First-principles data

We ran vdW-DF-C09 on neutral Va(C) in cubic dititanium carbide (C-rich case, periodic cell with 24 atoms) (remark: doubtful: it includes the strain energy of another functional's geometry) and found that its defect formation energy is 3.26 eV.
When a neutral In interstitial in InGa3P3As (space group P1) (32-atom cell, from the pure elements) is calculated with LDA (remark: doubtful: it includes the strain energy of another functional's geometry), the defect formation energy is 3.76 eV.
We ran PBEsol on neutral Va(N) in Zr₃CN₂ (space group P3̄m1) (pure-element reservoirs, 24-atom supercell) and found that its defect formation energy is 3.39 eV.
When neutral Va(O) (site 8 of 11) in Ta₂O₅ (tantalum(V) oxide) (space group Cm) (O-rich case, periodic cell with 42 atoms) is calculated with LDA, the defect formation energy is 5.58 eV.
When neutral Va(Cd) in ZnCdMg₂O₄ (space group R3̄m) (pure-element reservoirs, 32-atom supercell) is calculated with PBEsol, the defect formation energy is 4.03 eV.
We ran PBE+D3(BJ) on a neutral Se vacancy (next to 2 Ta and 1 W) in Ta2WMoSe8 (space group Pmm2) (24-atom cell, from the pure elements) and found that its defect formation energy is 2.87 eV.
We ran PBE on neutral Va(S) in Zn₂SSe (space group R3m) (pure-element reservoirs, 28-atom supercell) (remark: doubtful: it includes the strain energy of another functional's geometry) and found that its defect formation energy is 3.31 eV.
When a neutral O vacancy (4-fold site) in Pt3ZnO6 (space group Cmmm) (30-atom cell, from the pure elements) is calculated with PBEsol, the defect formation energy is 3.07 eV.
We ran PBE on neutral Ga(As) (next to 3 Ga and 1 In) in GaInPAs (space group P3m1) (pure-element reservoirs, 32-atom supercell) (remark: doubtful) and found that its defect formation energy is 1.62 eV.
When a neutral C vacancy in ScTaInC (space group P-6m2) (32-atom cell, from the pure elements) is calculated with PET-OMat-S (machine-learned potential), the defect formation energy is 2.91 eV.
When a neutral Mg-on-Si antisite in Mg4SiGe (space group P4/mmm) (24-atom cell, from the pure elements) is calculated with LDA (remark: doubtful), the defect formation energy is 2.01 eV.
When neutral Va(B) in AlB2-type zirconium boride (B-rich case, periodic cell with 24 atoms) is calculated with WC (remark: doubtful: it includes the strain energy of another functional's geometry), the defect formation energy is 4.07 eV.
We ran PET-OMat-S (machine-learned potential) on neutral Mo(As) in GaMoAs (space group Fmm2) ((110) biaxial strain ε = +0.8%, 27-atom cell, relative to the pure elements) and found that its defect formation energy is 1.73 eV.
We ran PBE+D3(BJ) on neutral Se(S) in WSSe (space group P6̄m2) (pure-element reservoirs, 24-atom supercell) and found that its defect formation energy is 0.55 eV.
We ran MACE-MPA-0 (machine-learned potential) on a neutral Se-on-Zr antisite in ZrSeTe (space group P3m1) (27-atom cell, from the pure elements) (remark: doubtful: it includes the strain energy of another functional's geometry) and found that its defect formation energy is 3.77 eV.
When neutral Gaᵢ in GaInBAs₃ (space group P3m1) (pure-element reservoirs, 24-atom supercell) is calculated with PET-MAD-S 1.6 (machine-learned potential), the defect formation energy is 1.48 eV.